First-principles data

PBEsol on r2SCAN+rVV10 geometries predicts that a (001)-oriented SrRuO3/P4mm-BaTiO3/SrRuO3 heterostructure with RuO2-terminated electrodes under short-circuit boundary conditions (17 cation planes thick, ending in BaO, cubic perovskite SrRuO3 strained to fit the film, abrupt single-domain model, with Ca in place of all the outermost cations at its top interface, polarized toward the top interface) (remark: not checked against measurements; sensitive to spin; a band edge may be pinned at the Fermi level) has a through-thickness electric field in the film (positive along P, negative against it) of -2.0 MV/cm.
RPBE predicts that MoSi2 (I4/mmm) (C11b structure, under a constant hydrostatic pressure of 8 GPa, in tension along [001], other stresses relaxed, stress and strain counted from the hydrostatic state) (remark: not checked against measurements; in r2SCAN an instability sets in before the peak) has an ideal strength in tension (first peak of the true stress vs. strain curve) of 40.0 GPa and an ε_eng at peak tensile stress of 20 %.
HSE06 ΔSCF on r2SCAN geometries predicts that Al on Zr's site next to F on O's site in HfZrO4 (Pc) (polar orthorhombic phase, Hf and Zr in alternate (001) planes, charge 0, on the O site with 2 Zr at 2.04 to 2.16 Å and 1 Hf at 2.13 Å, atom: F with 1 Al at 1.98 Å, 1 Hf at 2.39 Å, 1 Zr at 2.44 Å and 1 O at 2.54 Å, part of the defect) (remark: such values missed their lab check, which had only other elements) has a F 1s binding energy minus that of fluorine substituting for oxygen in charge state +1 of -0.81 eV.
RPBE predicts that CH2 on the bare (001) surface of TiSi2 in the C54 structure (adsorbed without dissociation, 0.64/nm²) (remark: the thin slab distorts; the surface is metastable, as it has a lower form) has a shortest bond from adsorbate C to surface Si of 1.96 angstrom.
r2SCAN ΔSCF on r2SCAN+rVV10 geometries gives a surface Ru atom (bonded to 6 Al and 4 Ru, and to Cl of the adsorbate; level with the adsorbate-free surface's top heavy atom; one of 2 alike) beside reacted NbCl5 (split into Cl3Nb (on Al and Ru) and 2 × Cl (on Al and Ru)) on clean RuAl(110) surface (areal coverage of 1.00 per square nanometer) (remark: its lab check passed, but had no case like this; other products may be lower) an EB(Ru 3d5/2) − EB(substrate Ru 3d5/2) of 0.00 eV, a Ru 3d5/2 CLS in the initial-state approximation, relative to the substrate peak of 0.09 eV and a core-hole screening contribution to the Ru 3d5/2 BE shift relative to the substrate signal of -0.09 eV.
ωB97M-V without VV10//ωB97X-D3(BJ) gives gaseous Hf(NHMe)(OMe)3 (name: trimethoxo(methylamido)hafnium) a dipole moment of 0.30 D.
PBEsol + Boltzmann transport with a constant relaxation time predicts that Chevrel-phase Mo3S4 (r2SCAN lattice parameters and atomic positions) (remark: the same calculation in r2SCAN missed its lab check on Hall coefficients for a constant mean free path; the mean Hall coefficient's sign depends on the scattering that is assumed) has an initial slope dρ_H/dB of the ordinary Hall resistivity for B ∥ a at 295 K (negative if electron-like) of -3.27 ×10⁻¹⁰ m³/C, an ordinary weak-field Hall coefficient at 295 K with the field along the c axis (negative for electron-like carriers) of 8.93 ×10⁻¹⁰ m³/C and an ordinary ⟨RH⟩ (295 K, B → 0, orientation average) of 0.799 ×10⁻¹⁰ m³/C.
LAK on r2SCAN geometries predicts that a Ga atom (bonded to 4 O at 1.83 to 1.88 Å) in a-InGaZnO4 (low density, 4.75 g/cc) (quenched structure 4, no defects) (remark: such values missed their lab check; a learned potential made the glass) has a ⁷¹Ga quadrupole coupling C_Q (eQV_zz/h) of 15.5 MHz.
CCSD(T)//ωB97X-D3(BJ) gives the gas-phase dissociation AlH2(NEtMe) → AlH(NEtMe) + H (remark: not checked against measurements) a bond dissociation energy D_0 of 3.67 eV.
PBEsol ΔSCF on r2SCAN geometries predicts that interstitial O next to interstitial O in monoclinic ZrO2 (P21/c) (charge +2, atom: O with 2 O at 1.46 to 1.50 Å and 2 Zr at 2.31 to 2.55 Å, part of the defect) (remark: such values missed their lab check; less sure, as charge may have moved towards the hole) has an O 1s core-level binding energy shift relative to the average over O sites in the perfect crystal of 5.06 eV.
RPBE//PBE0-D3(BJ) predicts that the gas-phase reaction CH3CH(CH3)OH → CH3C(CH3)OH + H (remark: not checked against measurements) has a molar reaction enthalpy at 298 K of 353.7 kJ/mol.
HSE06 gives a Si dangling bond (backed by three Si, a centre of the Pb family) with added F near the interface of Si4O5N2 on a Si(001) substrate (at a depth of 0.9 Å in the Si from interface 1) (remark: one site in one model) a total spin magnetisation in charge state 0 of 0.00 μ_B, a d(F–Si), shortest bond of the F atom, q = 0 of 1.641 angstrom and an IAO charge of the F atom, charge state 0 of -0.56 e.
r2SCAN predicts that C on O's site next to F on O's site in beta-Ga2O3 (C2/m) (charge -1, on the O site with 4 Ga at 1.87 to 2.07 Å and the O site with 3 Ga at 1.84 to 1.94 Å, atom: F with 3 Ga at 1.84 to 2.36 Å, part of the defect) has a ground-state q_Bader(F) of -0.80 e.
RPBE on rescaled PBEsol geometries gives the step along [0001] on the (10-10) surface of Ru (P63/mmc) (unreconstructed, terrace ending in a close pair of planes, one layer high, from the vicinal (4-1-30) surface with terraces 9.4 Å wide, second lowest-energy edge termination in PBEsol, whose least coordinated atom is Ru with 5 neighbours) (remark: such dipoles came out smaller than the few measured ones) a step-induced dipole moment μ per edge repeat (μ > 0 lowers the work function) of 0.390 D.
ωB97M-V//PBE0-D3(BJ) gives the gas-phase reaction Fe(dmbd)(CO)3 → Fe(CO)3 + dmbd (dmbd: 2,3-dimethylbutadiene) (remark: not checked against measurements; unsure, as CCSD(T) disagrees) a BDE_298 of 236.9 kJ/mol, a Gibbs free energy change of the reaction at 298 K and 1 bar of 171 kJ/mol, a Gibbs free energy change of the reaction at 500 K and 1 bar of 125 kJ/mol and a Gibbs free energy change of the reaction at 700 K and 1 bar of 81 kJ/mol.
PBEsol (partly with r2SCAN force constants) + T-matrix and Boltzmann transport gives a vacancy on the Si sublattice of 4H-SiC (polytype 4H, cubic (k) Si site, charge state +2, direction-averaged, carrier scattering of phonons omitted) (remark: the same calculation in r2SCAN missed its lab check on dopants that give free carriers; the defect's scattering is probably a little low; the change in the bonds probably reaches beyond the atoms calculated; rough, as it's largely extrapolated to long waves; rough, as its electronic state depends on the k-points; a lower structure may have been missed; this charge state may not be the stable one; sensitive to a small gap between the defect's levels) a lattice part of the thermal conductivity at room temperature with 1 × 10²¹ defects per cm³ of 42.7 W m-1 K-1.
rev-vdW-DF2//r2SCAN+rVV10 gives the etch step H2O2(g) → H2O (near the surface, with no covalent bond to it) + O (on its neighbour Si and the site's own Si), with the surface's Si-Si (the named bond) parted (the first reaction of H2O2 near the Si-Si back bond of (*Si)2(*SiH)SiF) on Si(100)(2×1)-H, one H atop each dimer atom (surface unit cell of 1.18 nm²) (remark: r2SCAN+rVV10 missed its lab check on barriers; another bond may react more easily) an intrinsic barrier from the adsorbed state of 0.48 eV, a transition state energy with respect to the separated reactants of 0.13 eV, an energy barrier for the back reaction of 5.11 eV and an overall activation energy, taken as the largest climb from any state to a later one of 0.48 eV.
HSE06 predicts that an interstitial Fe atom in ferroelectric orthorhombic HfO2 (at the energy minimum of the migration path) (remark: not checked against measurements) has a relaxation volume ΔV_rel of the 0 charge state of 10.2 Å3.
PBE0-D3(BJ)/SMD//B3LYP-D4 predicts that Si–O bond cleavage in Si(NH2)(OH)2-OSiH3 (silicon oxynitride cluster model) via acid hydrolysis with H3O⁺ in water (1 M etchant, 3 more waters treated explicitly, associative channel) (remark: this method missed its lab check) has a ΔGRC relative to isolated reactants (T = 25 °C) of -12.1 kJ/mol, an activation free energy from the separated reactants to the first transition state (Si–O bond formation) at 25 °C of 4.8 kJ/mol, a G(first intermediate, adduct) − G(separated reactants) at 25 °C of -6.3 kJ/mol, a free energy of intermediate 2 (an adduct) with respect to the isolated reactants at 25 °C of 0.4 kJ/mol, a G_rel of the 3rd TS (H transfer, T = 25 °C, zero at separated reactants) of 15.4 kJ/mol and a ΔG(INT3, adduct) vs. separated reactants at 25 °C of 11.1 kJ/mol.
PBEsol predicts that Pt_4 cluster adsorbed on Pt(111) (putative global minimum, unreacted with the surface) (remark: the same calculation in r2SCAN+rVV10 missed its lab check; the program warned about an electronic state) has an E_bind per atom, free-atom reference (positive = stable) of 5.45 eV.
r2SCAN ΔSCF on r2SCAN+rVV10 geometries gives a Hf atom (in C11H13Hf; bonded to 11 C, and to O of the surface) of the adsorbed product of the step O-H* + HfCp2Me2 → O-Hf(C5H5)2Me* + CH4 on OH-terminated α-cristobalite SiO2(101) bearing 4.9 single Si–OH groups per square nanometer (areal coverage of 0.61 per square nanometer) (remark: not checked against measurements; the product may have lower forms; less sure for a transition metal in a compound) a core-level Hf 4f7/2 binding-energy shift (relative to Hf bonded to 12 C in gaseous HfCp2Me2) of 0.54 eV, an initial-state part of the Hf 4f7/2 shift (relative to Hf bonded to 12 C in gaseous HfCp2Me2) of 1.07 eV and a final-state (screening) part of the Hf 4f7/2 shift (relative to Hf bonded to 12 C in gaseous HfCp2Me2) of -0.53 eV.
ωB97M-V/SMD//B3LYP-D4 with no outer waters predicts that [Fe(C2H4NO2)(OH)(H2O)3]+ (solvent: water) (octahedral, sextet, ligand bound by 1 amine N and 1 carboxyl O; ligand, in any protonation state: glycinate) has an IAO partial charge of Fe of 1.89 e, an intrinsic atomic orbital charge on the glycinate ligand of -0.63 e, a mean IAO partial charge on the H₂O ligands of 0.11 e, a partial charge on the hydroxide ligand from intrinsic atomic orbital analysis of -0.60 e, a net atomic charge of the most positive H from IAO population analysis of 0.445 e and a spin population on Fe of 4.30.
ωB97X-D3(BJ) gives the transition state of the gas-phase reaction HfCpCl3 + Si(OCH3)(OSiH3)3 → Hf(CH3O)CpCl2 + SiCl(OSiH3)3 (singlet path; second reactant: a molecular model of a methoxy group; surface modeled: silica) (remark: another of the model's groups binds in the highest saddle, which may lie too low) a magnitude of the imaginary vibrational frequency of 80 cm⁻¹, a r_Hf–O (extra reactant–reactant bond) of 2.33 angstrom, a Mayer bond index of the additional Hf–O bond joining the two reactants of 0.29 and a sum of Hirshfeld atomic charges Σq over the fragment from reactant 1 of 0.01 e.
r2SCAN-D4//ωB97X-D3(BJ) predicts that the gas-phase dissociation SiHCl2 → SiHCl + Cl (remark: not checked against measurements) has a bond dissociation energy D_0 of 3.68 eV.